Calculated properties

GGA-PBEsol run on Re4Fe2PtNi3 in P4mm finished: ΔH_f = 0.12 eV/atom
WC run on In2Al4N3P3 in P3m1 (remark: doubtful: it includes the strain energy of another functional's geometry) finished: ΔH_f = -0.51 eV/atom
MACE-MPA-0+D3(BJ) (machine-learned potential) run on C16H12O2S9 in P-1 finished: ΔH_f = -0.13 eV/atom
GGA-PBEsol run on La3CdO4 in Pm-3m finished: ΔH_f = -2.46 eV/atom